A surface Si atom (bonded to Si and 4 Ti, and to Sn of the adsorbate; level with the adsorbate-free surface's top heavy atom; one of 2 alike) beside reacted SnCl4 (split into Cl2Sn (on Si and Ti) and 2 × Cl (on Ti)) on clean (001) face of TiSi2 in the C54 structure (at a coverage of 0.64/nm²) was studied in r2SCAN+rVV10 (remark: the thin slab distorts; the surface is metastable, as it has a lower form; other products may be lower), where its Si–Si bond length equals 2.55 Å, its min. Si-Ti bond distance equals 2.59 Å, its maximum Si–Ti bond length equals 2.91 Å and its d(Si–Sn_ads) equals 2.72 Å. Si on Ge's site next to Si on Ge's site in diamond-cubic Ge (space group Fd-3m) (at the measured lattice, charge 0, D3d symmetry) was studied in HSE06, where its d(Si–Si) at the defect (64-site cell, 1 k-point) equals 2.372 Å. A surface Si atom (bonded to Si and 2 Ge, and to C of the adsorbate; 2.0 Å below the adsorbate-free surface's top heavy atom) beside reacted AlMe2Cl (split into CH3AlCl2 (with Cl from the slab, on Cl) and CH3 (on Si)) on Si0.5Ge0.5(100)-(2×1), with one Cl on each dimer atom (coverage 0.82 per nm²) was studied in r2SCAN+rVV10 (remark: one random arrangement of the alloy; other products may be lower), where its Si–Si bond length equals 2.37 Å, its min. Si-Ge bond distance equals 2.41 Å, its maximum Si–Ge bond length equals 2.45 Å and its d(Si–C_ads) equals 1.86 Å.